| Crystal | Case | Theory | Remark | Result |
|---|---|---|---|---|
| clean TiN(100) | MoO2Cl2 adsorbed on a full inhibitor layer of butanoic acid (bound by nPrCOOH → C4H7O2* + ½ H2; 5.6 per nm²), surface cell area 1.78 nm², p = 10 Pa | transition-state theory on rev-vdW-DF2//r2SCAN+rVV10 | not checked against measurements; the adsorbed precursor is ionized, so this holds only at about one per cell; with estimated vibrations | base-10 logarithm of the equilibrium fractional coverage of the intact adsorbate at 400 °C, without reactions -8.9 |
| bare W(110) surface | reaction Mo(NtBu)2(NMe2)2 → Mo(NtBu)2(NMe2)* + NMe2* (Mo(NtBu)2(NMe2)2 = bis(tert-butylimido)bis(dimethylamido)molybdenum) at a full inhibitor layer of aniline (bound by aniline → C6H6N* + ½ H2; 2.7 per nm²), surface cell area 1.48 nm², p = 10 Pa | transition-state theory on rev-vdW-DF2//r2SCAN+rVV10 | not checked against measurements; with estimated vibrations | log10 of the rate constant from the adsorbed state in s⁻¹ at 250 °C -14.1 |
| bare Ru(0001) surface | reaction HfCl4 → HfCl3* + Cl* at a full inhibitor layer of 1-hexene (bound by BuCHCH2 → C6H11* + ½ H2; 4.4 per nm²), less one molecule per cell,, cell footprint 1.57 nm² | rev-vdW-DF2//r2SCAN+rVV10 | not checked against measurements; the inhibitors move aside, over an unknown barrier | reaction energy to the adsorbed products, relative to the separated reactants -0.93 eV |
| OH-terminated amorphous SiO2 (4.1 OH nm⁻²) | bis(cyclopentadienyl)nickel adsorbed, cell footprint 1.45 nm² | transition-state theory on optB88-vdW//r2SCAN+rVV10 | not checked against measurements; one patch of a glass that a learned potential made; the slab has a lower form | molecular desorption activation energy from the local Arrhenius slope at 250 °C 0.92 eV; log10 of the molecular desorption rate constant in s⁻¹ at 150 °C 5.3; log10 of the molecular desorption rate constant in s⁻¹ at 250 °C 7.4; log10 of the molecular desorption rate constant in s⁻¹ at 350 °C 8.8; log10 of the molecular desorption rate constant in s⁻¹ at 450 °C 9.8 |
| OH-terminated amorphous HfO2 (6.7 OH nm⁻²) | reaction [C3H3N2]H* + HfCl4 → [C3H3N2]HfCl3* + HCl at a full inhibitor layer of imidazole (bound by imidazole + OH* → C3H3N2* + H2O; 3.3 per nm²), surface cell area 1.19 nm², p = 10 Pa | transition-state theory on r2SCAN+rVV10 | not checked against measurements; an unconfirmed saddle; one patch of a glass that a learned potential made; with estimated vibrations | log10 of the rate constant from the adsorbed state in s⁻¹ at 250 °C -7.0 |
| amorphous Al2O3 with 7.2 OH per nm² | reaction O-H* + ZnEt2 → O-ZnEt* + C2H6 (ZnEt2 = diethylzinc) at a full inhibitor layer of aniline (bound by aniline + OH* → C6H6N* + H2O; 4.5 per nm²), 1.11 nm² cell, gas at 10 Pa | transition-state theory on ωB97M-V//r2SCAN+rVV10 | not checked against measurements; one patch of a glass that a learned potential made; the slab has a lower form; with estimated vibrations | Arrhenius activation energy of the reaction from the adsorbed state at 250 °C 1.79 eV; log10 of the rate constant from the adsorbed state in s⁻¹ at 250 °C -5.6; log10 of the backward rate constant (s⁻¹) at 250 °C -13.6; log10 of the reactive sticking coefficient at 250 °C -18.5 |
| bare Cu(111) surface | reaction CCTBA → Co2(CO)5(C6H10)* + CO* (CCTBA = dicobalt hexacarbonyl tert-butylacetylene) at a full inhibitor layer of aniline (bound by aniline → C6H6N* + ½ H2; 5.4 per nm²), surface cell area 1.48 nm², p = 10 Pa | transition-state theory on optB88-vdW//r2SCAN+rVV10 | not checked against measurements; a structure isn't fully relaxed; a surface atom is drawn up, over an unknown barrier; from a constrained structure, not a true saddle; its electronic state is in doubt; with estimated vibrations | Arrhenius activation energy of the reaction from the adsorbed state at 250 °C 1.86 eV; log10 of the rate constant from the adsorbed state in s⁻¹ at 250 °C -3.3; log10 of the forward rate per site in s⁻¹ at 250 °C, ignoring the reverse reaction -10.6 |